DFT results

At the GW (G₀W₀@r2SCAN) level, InHgF3 (Pm-3m, no. 221) shows a theoretical VBM–CBM gap of 3.57 eV. At the DFT-HSE06 level, ordered LiPbP0.5Sb0.5 (R3m, no. 160) shows a theoretical VBM–CBM gap of 0.00 eV.